When the reaction Ir(acac)3(g) + 3/2 BH3(g) → Ir(s) + 3/2 BH2OC(CH3)(CHC(CH3)(O))(g) + 3/2 Hacac(g) (Hacac: acetylacetone (enol), acac: acetylacetonate) is calculated with RPBE//rev-vdW-DF2 (remark: this method missed its lab check, putting depositions too far uphill), the ΔE_elec of reaction is -4.08 eV, the thermodynamic driving force as ΔG of reaction at 200 °C, each gas at 1 bar is -4.59 eV, the thermodynamic driving force as ΔG of reaction at 300 °C, each gas at 1 bar is -4.71 eV and the thermodynamic driving force as ΔG of reaction at 400 °C, each gas at 1 bar is -4.82 eV.
We ran optB88-vdW//rev-vdW-DF2 on the overall reaction MoCl5(g) + (5/3) (CH3)3CNH2(g) → Mo(s) + (5/3) CH3C(CH2)CH3(g) + (5/6) N2(g) + 5 HCl(g) (remark: this method missed its lab check, putting depositions too far uphill) and found that its ΔE_elec of reaction is 3.42 eV, its thermodynamic driving force as ΔG of reaction at 200 °C, each gas at 1 bar is -0.46 eV, its thermodynamic driving force as ΔG of reaction at 300 °C, each gas at 1 bar is -1.13 eV and its thermodynamic driving force as ΔG of reaction at 400 °C, each gas at 1 bar is -1.81 eV.
When the reaction Ru(PhEt)(chd)(g) + 4 N2H4(g) → Ru(s) + C6H6(g) + 8 HCN(g) + 10 H2(g) (PhEt: ethylbenzene, chd: 1,3-cyclohexadiene) is calculated with optB88-vdW//rev-vdW-DF2 (remark: this method missed its lab check, putting depositions too far uphill), the ΔE_elec of reaction is 8.72 eV, the thermodynamic driving force as ΔG of reaction at 200 °C, each gas at 1 bar is -3.47 eV, the thermodynamic driving force as ΔG of reaction at 300 °C, each gas at 1 bar is -5.43 eV and the thermodynamic driving force as ΔG of reaction at 400 °C, each gas at 1 bar is -7.43 eV.
When the reaction MoO2Br2(g) + 5/3 Si3H8(g) → MoSi2(s) + SiBr2(g) + 2 SiO(g) + 20/3 H2(g) is calculated with optB88-vdW//rev-vdW-DF2 (remark: this method missed its lab check, putting depositions too far uphill), the ΔE_elec of reaction is 1.46 eV, the thermodynamic driving force as ΔG of reaction at 200 °C, each gas at 1 bar is -2.63 eV, the thermodynamic driving force as ΔG of reaction at 300 °C, each gas at 1 bar is -3.40 eV and the thermodynamic driving force as ΔG of reaction at 400 °C, each gas at 1 bar is -4.17 eV.
When the reaction Rh(Me-amd)(CO)2(g) + 5/4 O2(g) → Rh(s) + 2 HCN(g) + 3 CO(g) + CH4(g) + 3/2 H2O(g) (Me-amd: N,N'-dimethylacetamidinate) is calculated with r2SCAN+rVV10//rev-vdW-DF2 (remark: this method missed its lab check, putting depositions too far uphill), the ΔE_elec of reaction is -0.21 eV, the thermodynamic driving force as ΔG of reaction at 200 °C, each gas at 1 bar is -4.25 eV, the thermodynamic driving force as ΔG of reaction at 300 °C, each gas at 1 bar is -5.01 eV and the thermodynamic driving force as ΔG of reaction at 400 °C, each gas at 1 bar is -5.76 eV.